Simulation summary

Formula  Symmetry  Functional  Computed E_g [eV]
PbMnO(BO3)  No. 62  HSE06 hybrid DFT  2.29
Ba2SnBiAs  No. 11  HSE06 hybrid DFT  0.00
NiTi(PO4)2  No. 146  HSE06 hybrid DFT  3.59
Ta2CTe2  No. 166  HSE06 hybrid DFT  0.00